Computed values

Calculations on monoclinic CuHgF7 [C2/c, No. 15] with DFT (r2SCAN) yield a bulk modulus of 18 GPa.
Calculations on tetragonal V2NiH6 [I4/mmm, No. 139] with DFT (PBEsol) yield a bulk modulus of 179 GPa.
Calculations on Ag4CdFe2HfO8 [C2/m] with DFT (r2SCAN) yield a bulk modulus of 131 GPa.
Calculations on MgZnMo2N4 [P-3m1] with DFT (r2SCAN) yield a bulk modulus of 270 GPa.